Computed values

According to LAK with a full core hole on r2SCAN geometries, an O atom (neighbours Ga at 1.91 Å (which has 4 O), Zn at 1.98 Å (4 O), Zn at 2.12 Å (4 O), Zn at 2.13 Å (5 O); 2.46 Å from the defect) at an O vacancy (charge +2; the missing O was bonded to 1 In, 1 Ga and 2 Zn; nearest metals Zn at 1.5 Å, Ga at 2.3 Å, In at 2.4 Å, Ga at 3.2 Å and Zn at 3.3 Å) in amorphous InGaZnO4 of low density (5.53 g/cm³) (1 eV broadening, energy scale calibrated to ZnO's measured peak) (remark: such values missed their lab check; a learned potential made the glass) has an onset of the O K-edge absorption (where the cross-section reaches 0.25 Mb) of 531.90 eV, a centroid of the O K-edge absorption (over 528 to 548 eV) of 538.24 eV, a peak energy of the O K-edge absorption (1st of 3 peaks) of 533.9 eV, a peak energy of the O K-edge absorption (2nd of 3 peaks) of 536.0 eV and a peak energy of the O K-edge absorption (3rd of 3 peaks) of 541.3 eV. At the LAK with a full core hole on r2SCAN geometries level, the O atom (of those within 4 Å) whose 1s level changes most at an O vacancy (charge 0) in amorphous In-Zn-O with In:Zn = 2:1 (remark: such values missed their lab check; a learned potential made the glass; some sites may ionize in a larger cell; some sites aren't minima in HSE06; some sites include a lasting rearrangement of the glass) shows an onset of the O K-edge absorption (where the cross-section reaches 0.25 Mb, with 1 eV broadening, calibrated to ZnO's measured peak, mean over 23 sites) of 531.06 eV, an onset of the O K-edge absorption (where the cross-section reaches 0.25 Mb, with 1 eV broadening, calibrated to ZnO's measured peak, lowest of 23 sites) of 529.92 eV, an onset of the O K-edge absorption (where the cross-section reaches 0.25 Mb, with 1 eV broadening, calibrated to ZnO's measured peak, highest of 23 sites) of 532.21 eV, a scatter (1σ) of the onset of the O K-edge absorption (over 23 sites) of 0.48 eV, an onset of the O K-edge absorption (where the cross-section reaches 0.25 Mb, with 1 eV broadening, calibrated to ZnO's measured peak, mean over the 7 sites where it's bonded to 3 In) of 530.68 eV and an onset of the O K-edge absorption (where the cross-section reaches 0.25 Mb, with 1 eV broadening, calibrated to ZnO's measured peak, mean over the 6 sites where it's bonded to 3 In and 1 Zn) of 531.53 eV. At the r2SCAN with half a core hole level, an O atom (neighbours Ga at 1.81 Å (which has 4 O), In at 2.08 Å (6 O)) in amorphous In-Ga-Zn oxide (In:Ga:Zn = 2:1:1) (defect-free, quenched sample 8, 1 eV broadening, energy scale calibrated to ZnO's measured peak) (remark: such values missed their lab check; a learned potential made the glass) shows an onset of the O K-edge absorption (where the cross-section reaches 0.25 Mb) of 531.26 eV, a centroid of the O K-edge absorption (over 528 to 548 eV) of 538.53 eV, a peak energy of the O K-edge absorption (1st of 3 peaks) of 533.7 eV, a peak energy of the O K-edge absorption (2nd of 3 peaks) of 537.3 eV and a peak energy of the O K-edge absorption (3rd of 3 peaks) of 545.8 eV. According to r2SCAN with half a core hole, an O atom (neighbours Zn at 1.93 Å (which has 4 O), Zn at 2.04 Å (4 O), In at 2.21 Å (5 O), In at 2.47 Å (6 O); 2.46 Å from the defect) at an O vacancy (charge 0; the missing O was bonded to 2 In and 2 Zn; nearest metals Zn at 1.7 Å, In at 1.8 Å, In at 2.1 Å, Zn at 2.3 Å and Zn at 3.0 Å) in amorphous In-Zn oxide (In:Zn = 1:1) (1 eV broadening, energy scale calibrated to ZnO's measured peak) (remark: such values missed their lab check; a learned potential made the glass) has an onset of the O K-edge absorption (where the cross-section reaches 0.25 Mb) of 531.38 eV, a centroid of the O K-edge absorption (over 528 to 548 eV) of 537.98 eV, a peak energy of the O K-edge absorption (1st of 3 peaks) of 533.7 eV, a peak energy of the O K-edge absorption (2nd of 3 peaks) of 535.3 eV and a peak energy of the O K-edge absorption (3rd of 3 peaks) of 538.6 eV. According to r2SCAN with half a core hole, an O atom (neighbours Ga at 1.86 Å (which has 5 O), Ga at 1.90 Å (4 O), In at 2.12 Å (6 O)) in a-In–Ga–Zn–O with cation ratio In:Ga:Zn = 2:3:1 (quenched sample no. 6, free of defects, convolved with a 1 eV broadening function, energies calibrated on the observed peak of ZnO) (remark: such values missed their lab check; a learned potential made the glass) has an onset of the O K-edge absorption (where the cross-section reaches 0.25 Mb) of 531.90 eV, a centroid of the O K-edge absorption (over 528 to 548 eV) of 539.19 eV, a peak energy of the O K-edge absorption (1st of 3 peaks) of 534.3 eV, a peak energy of the O K-edge absorption (2nd of 3 peaks) of 538.6 eV and a peak energy of the O K-edge absorption (3rd of 3 peaks) of 542.9 eV. According to r2SCAN with a full core hole, an O atom (neighbours Ga at 1.86 Å (which has 4 O), Ga at 1.92 Å (4 O), Ga at 1.95 Å (5 O)) in amorphous In-Ga-O with In:Ga = 2:1 (quenched sample no. 1, free of defects, convolved with a 1 eV broadening function, energies calibrated on the observed peak of ZnO) (remark: such values missed their lab check; a learned potential made the glass) has an onset of the O K-edge absorption (where the cross-section reaches 0.25 Mb) of 532.93 eV, a centroid of the O K-edge absorption (over 528 to 548 eV) of 538.61 eV and a peak energy of the O K-edge absorption (the only peak) of 535.3 eV. At the r2SCAN with a full core hole level, an O atom (neighbours Ga at 1.85 Å (which has 4 O), Ga at 1.96 Å (4 O), Zn at 2.01 Å (4 O), Ga at 2.25 Å (5 O); 3.12 Å from the defect) at an O vacancy (charge +2; the missing O was bonded to 1 Ga and 2 Zn; nearest metals Ga at 2.3 Å, Zn at 2.9 Å, Ga at 2.9 Å, Zn at 2.9 Å and Ga at 3.3 Å) in amorphous Ga-Zn oxide (Ga:Zn = 5:1) (1 eV broadening, energy scale calibrated to ZnO's measured peak) (remark: such values missed their lab check; a learned potential made the glass) shows an onset of the O K-edge absorption (where the cross-section reaches 0.25 Mb) of 532.85 eV, a centroid of the O K-edge absorption (over 528 to 548 eV) of 538.93 eV, a peak energy of the O K-edge absorption (1st of 4 peaks) of 534.8 eV, a peak energy of the O K-edge absorption (2nd of 4 peaks) of 538.7 eV, a peak energy of the O K-edge absorption (3rd of 4 peaks) of 541.2 eV and a peak energy of the O K-edge absorption (4th of 4 peaks) of 544.6 eV. According to r2SCAN with a full core hole, an O atom (of a hydroxyl; neighbours Ga at 1.86 Å (which has 4 O), In at 2.19 Å (6 O); H at 0.995 Å; 1.0 Å from the defect) at interstitial H (charge +1; as a hydroxyl; nearest metals Ga at 2.5 Å, In at 2.7 Å, Zn at 2.8 Å, Ga at 3.1 Å and In at 3.1 Å) in amorphous In-Ga-Zn oxide (In:Ga:Zn = 3:2:1) (1 eV broadening, energy scale calibrated to ZnO's measured peak) (remark: such values missed their lab check; a learned potential made the glass; includes a lasting rearrangement of the glass) has an onset of the O K-edge absorption (where the cross-section reaches 0.25 Mb) of 533.68 eV, a centroid of the O K-edge absorption (over 528 to 548 eV) of 539.41 eV, a peak energy of the O K-edge absorption (1st of 3 peaks) of 535.7 eV, a peak energy of the O K-edge absorption (2nd of 3 peaks) of 537.6 eV and a peak energy of the O K-edge absorption (3rd of 3 peaks) of 541.0 eV. At the LAK with a full core hole on r2SCAN geometries level, an O atom (neighbours Ga at 1.83 Å (which has 4 O), In at 2.12 Å (5 O), In at 2.26 Å (6 O)) in amorphous In-Ga-O with In:Ga = 1:2 (quenched sample no. 5, free of defects, convolved with a 1 eV broadening function, energies calibrated on the observed peak of ZnO) (remark: such values missed their lab check; a learned potential made the glass) shows an onset of the O K-edge absorption (where the cross-section reaches 0.25 Mb) of 532.02 eV, a centroid of the O K-edge absorption (over 528 to 548 eV) of 537.96 eV and a peak energy of the O K-edge absorption (the only peak) of 533.8 eV. According to r2SCAN with half a core hole, a hydroxyl's O at interstitial H (charge +1) in amorphous In-Ga-Zn oxide (In:Ga:Zn = 5:1:3) (remark: such values missed their lab check; a learned potential made the glass; some sites aren't minima in HSE06; some sites include a lasting rearrangement of the glass) has an onset of the O K-edge absorption (where the cross-section reaches 0.25 Mb, with 1 eV broadening, calibrated to ZnO's measured peak, mean over 25 sites) of 533.29 eV, an onset of the O K-edge absorption (where the cross-section reaches 0.25 Mb, with 1 eV broadening, calibrated to ZnO's measured peak, lowest of 25 sites) of 532.26 eV, an onset of the O K-edge absorption (where the cross-section reaches 0.25 Mb, with 1 eV broadening, calibrated to ZnO's measured peak, highest of 25 sites) of 534.35 eV, a scatter (1σ) of the onset of the O K-edge absorption (over 25 sites) of 0.51 eV, an onset of the O K-edge absorption (where the cross-section reaches 0.25 Mb, with 1 eV broadening, calibrated to ZnO's measured peak, mean over the 8 sites where it's bonded to 2 In and 1 Zn) of 533.19 eV and an onset of the O K-edge absorption (where the cross-section reaches 0.25 Mb, with 1 eV broadening, calibrated to ZnO's measured peak, mean over the 7 sites where it's bonded to 3 In) of 532.91 eV. According to LAK with a full core hole on r2SCAN geometries, an O atom (neighbours Zn at 1.97 Å (which has 4 O), Zn at 2.03 Å (4 O), In at 2.05 Å (4 O), Zn at 2.05 Å (4 O)) in amorphous In-Zn oxide (In:Zn = 1:2) (defect-free, quenched sample 5, 1 eV broadening, energy scale calibrated to ZnO's measured peak) (remark: such values missed their lab check; a learned potential made the glass) has an onset of the O K-edge absorption (where the cross-section reaches 0.25 Mb) of 531.39 eV, a centroid of the O K-edge absorption (over 528 to 548 eV) of 538.37 eV, a peak energy of the O K-edge absorption (1st of 3 peaks) of 534.3 eV, a peak energy of the O K-edge absorption (2nd of 3 peaks) of 537.5 eV and a peak energy of the O K-edge absorption (3rd of 3 peaks) of 539.5 eV.